Computed values

Calculations on FeNiSb (space group F-43m) with r²SCAN yield a bulk modulus of 127 GPa.
With HSE06, we obtain for ordered K2Ba0.5Sr0.5O2 (space group P-3m1) a computed minimum direct band gap of 3.57 eV and a computed band gap with SOC of 3.26 eV.
With r²SCAN, we obtain for CoRuScSi (space group F-43m) a bulk modulus of 205 GPa.
Calculations on Cs2F2O11Sr3Ti4 (space group Fmm2) with r²SCAN yield a formation energy of -3.3 eV per atom.
With derived from HSE06, and from the study of self-trapping (r2SCAN, with the carrier's self-interaction removed), with any spin-orbit correction, we obtain for Na3AgMg4(PO4)4·4H2O (space group P1) a computed Eg (incl. any SOC shift) − STH level depth of 2.20 eV.
With r2SCAN+rVV10, we obtain for the (01-12) surface of Li2CaMg2HfN4 (space group P-3m1) a surface energy γ of 1.2 J m-2.
Calculations on AcLaP2 (space group R-3m) with r²SCAN yield a formation energy of -1.8 eV per atom.
Calculations on the (310) surface of CoCuBe2 (space group P4/mmm) with r²SCAN yield a surface energy γ of 2.6 J m-2.